DFT results

gaseous SiH2MeCl, name: chloro(methyl)silane; CCSD(T)//ωB97X-D3(BJ) (remark: not checked against measurements); VIE 11.31 eV; adiabatic ionisation potential (AIP) 10.53 eV
gaseous TaCl4(NMe2), name: tetrachloro(dimethylamido)tantalum; PBE0-D3(BJ)//ωB97X-D3(BJ) (remark: not checked against measurements); VIE 9.50 eV; adiabatic ionisation potential (AIP) 8.37 eV; vertical electron affinity 1.65 eV; EA_adiab 1.93 eV; anion vertical electron detachment energy (VEDE) 2.31 eV
gaseous PdBr, name: palladium monobromide; PBE0-D3(BJ)//ωB97X-D3(BJ) (remark: not checked against measurements; includes a large, rough spin-orbit shift); VIE 9.23 eV; adiabatic ionisation potential (AIP) 9.22 eV
gaseous SnH2F2, name: difluorodihydridotin; r²SCAN-D4//ωB97X-D3(BJ) (remark: not checked against measurements); VIE 11.93 eV; adiabatic ionisation potential (AIP) 11.50 eV; EA_adiab 0.98 eV; anion vertical electron detachment energy (VEDE) 2.77 eV
gaseous SnClI2, name: chlorodiiodotin; CCSD(T)//ωB97X-D3(BJ) (remark: not checked against measurements); VIE 8.51 eV; adiabatic ionisation potential (AIP) 7.91 eV; EA_adiab 3.97 eV
gaseous GeMe2(NH2)2, name: diaminodimethylgermane; ωB97M-V//ωB97X-D3(BJ) (remark: not checked against measurements); VIE 8.92 eV; adiabatic ionisation potential (AIP) 8.23 eV
gaseous Ag(MeCp), name: (methylcyclopentadienyl)silver; r²SCAN-D4//ωB97X-D3(BJ) (remark: not checked against measurements); VIE 7.19 eV; first adiabatic ionization energy (cation relaxes to a rearranged structure) 6.85 eV; vertical electron affinity 1.19 eV; EA_adiab 1.31 eV; anion vertical electron detachment energy (VEDE) 1.55 eV
gaseous ZrClBr2, name: dibromochlorozirconium; ωB97M-V//ωB97X-D3(BJ); VIE 7.98 eV
gaseous ZnCl2, name: zinc dichloride; ωB97M-V//ωB97X-D3(BJ); VIE 11.76 eV
gaseous HfO(OH), name: hydroxooxohafnium; PBE0-D3(BJ)//ωB97X-D3(BJ) (remark: not checked against measurements); VIE 7.45 eV; adiabatic ionisation potential (AIP) 7.31 eV; vertical electron affinity 1.40 eV; EA_adiab 1.41 eV; anion vertical electron detachment energy (VEDE) 1.51 eV
gaseous FeCpCl(CO), name: carbonylchloro(cyclopentadienyl)iron; B2GP-PLYP-D3(BJ)//ωB97X-D3(BJ) (remark: not checked against measurements; a ground state's spin is unsure; spin-contaminated); VIE 8.09 eV; adiabatic ionisation potential (AIP) 7.85 eV; vertical electron affinity 0.87 eV; EA_adiab 1.29 eV; anion vertical electron detachment energy (VEDE) 1.99 eV
gaseous OsO2Cl, name: chlorodioxoosmium; CCSD(T)//ωB97X-D3(BJ) (remark: not checked against measurements); VIE 9.88 eV; adiabatic ionisation potential (AIP) 9.78 eV; vertical electron affinity 2.57 eV; EA_adiab 2.82 eV; anion vertical electron detachment energy (VEDE) 2.95 eV
gaseous SF4Cl, name: chlorotetrafluorosulfur; B2GP-PLYP-D3(BJ)//ωB97X-D3(BJ) (remark: not checked against measurements); VIE 10.94 eV; vertical electron affinity 3.06 eV; anion vertical electron detachment energy (VEDE) 4.93 eV
gaseous Ti(OEt), name: ethoxotitanium; CCSD(T)//ωB97X-D3(BJ) (remark: not checked against measurements; a ground state's spin is unsure); VIE 6.15 eV; adiabatic ionisation potential (AIP) 5.92 eV; vertical electron affinity 0.83 eV; EA_adiab 0.90 eV
gaseous SF6, name: sulfur hexafluoride; PBE0-D3(BJ)//ωB97X-D3(BJ) (remark: not checked against measurements); VIE 14.90 eV; first adiabatic ionization energy (cation fragmented but still loosely held together) 13.83 eV; anion vertical electron detachment energy (VEDE) 3.73 eV
gaseous SbHMe2, name: hydridodimethylantimony; B2GP-PLYP-D3(BJ)//ωB97X-D3(BJ) (remark: not checked against measurements); VIE 8.70 eV; adiabatic ionisation potential (AIP) 8.19 eV
gaseous Co(NH2)2, name: diamidocobalt; CCSD(T)//ωB97X-D3(BJ) (remark: not checked against measurements); VIE 8.27 eV; adiabatic ionisation potential (AIP) 8.19 eV
gaseous IrH2F2, name: difluorodihydridoiridium; r²SCAN-D4//ωB97X-D3(BJ) (remark: not checked against measurements); VIE 9.86 eV; first adiabatic ionization energy (cation relaxes to a rearranged structure) 9.74 eV; vertical electron affinity 1.61 eV; EA_adiab 2.11 eV; anion vertical electron detachment energy (VEDE) 2.41 eV
gaseous TaF5(CO), name: carbonylpentafluorotantalum; PBE0-D3(BJ)//ωB97X-D3(BJ) (remark: not checked against measurements); VIE 13.83 eV; first adiabatic ionization energy (cation relaxes to a rearranged structure) 11.08 eV; vertical electron affinity 0.71 eV; EA_adiab 1.91 eV; anion vertical electron detachment energy (VEDE) 3.03 eV
gaseous SiEtCl3, name: trichloro(ethyl)silane; PBE0-D3(BJ)//ωB97X-D3(BJ) (remark: not checked against measurements); VIE 10.78 eV; adiabatic ionisation potential (AIP) 9.95 eV; anion vertical electron detachment energy (VEDE) 2.53 eV
gaseous ZnPh2, name: diphenylzinc; ωB97M-V//ωB97X-D3(BJ) (remark: not checked against measurements); VIE 8.91 eV; adiabatic ionisation potential (AIP) 8.59 eV
gaseous C2H5I, name: iodoethane; ωB97M-V//ωB97X-D3(BJ); VIE 9.21 eV; adiabatic ionisation potential (AIP) 9.12 eV
gaseous BH3(OMe2), name: (dimethyl ether)trihydridoboron; ωB97M-V//ωB97X-D3(BJ) (remark: not checked against measurements); VIE 10.48 eV; adiabatic ionisation potential (AIP) 8.91 eV
gaseous MgCl(SH), name: chloro(sulfanyl)magnesium; ωB97M-V//ωB97X-D3(BJ) (remark: not checked against measurements); VIE 9.90 eV; adiabatic ionisation potential (AIP) 9.63 eV; vertical electron affinity 0.33 eV; EA_adiab 0.87 eV; anion vertical electron detachment energy (VEDE) 1.59 eV
gaseous GaMe(nBu), name: butyl(methyl)gallium; PBE0-D3(BJ)//ωB97X-D3(BJ) (remark: not checked against measurements); VIE 6.65 eV; adiabatic ionisation potential (AIP) 5.54 eV; vertical electron affinity 0.44 eV; EA_adiab 0.95 eV; anion vertical electron detachment energy (VEDE) 1.23 eV
gaseous GaH, name: gallium monohydride; r²SCAN-D4//ωB97X-D3(BJ) (remark: this method's mean absolute error is over its lab check's limit); VIE 8.35 eV
gaseous NH2Cl, name: chloroamine; B2GP-PLYP-D3(BJ)//ωB97X-D3(BJ); VIE 10.32 eV
gaseous Sb(OEt)2, name: diethoxoantimony; ωB97M-V//ωB97X-D3(BJ) (remark: not checked against measurements); VIE 7.42 eV; adiabatic ionisation potential (AIP) 6.83 eV; vertical electron affinity 0.89 eV; EA_adiab 1.26 eV; anion vertical electron detachment energy (VEDE) 1.40 eV
gaseous CF3CHFCF3, name: 1,1,1,2,3,3,3-heptafluoropropane; ωB97M-V//ωB97X-D3(BJ) (remark: probably too low, as the hole spreads too widely); VIE 13.51 eV
gaseous Ga(NMe3), name: (trimethylamine)gallium; B2GP-PLYP-D3(BJ)//ωB97X-D3(BJ) (remark: not checked against measurements); VIE 4.71 eV; adiabatic ionisation potential (AIP) 4.64 eV
gaseous Mo(iPrCp), name: (isopropylcyclopentadienyl)molybdenum; ωB97M-V//ωB97X-D3(BJ); VIE 5.91 eV
gaseous RhCp(CO)(NCMe), name: (acetonitrile)(carbonyl)(cyclopentadienyl)rhodium; r²SCAN-D4//ωB97X-D3(BJ) (remark: not checked against measurements); VIE 6.28 eV; adiabatic ionisation potential (AIP) 6.15 eV; adiabatic EA with rearrangement of the anion 0.86 eV; VDE (rearranged anion) 2.02 eV